Computed values

## Zn4FeScO7 (No. 156)
r²SCAN+U results
formation energy: -2.1 eV per atom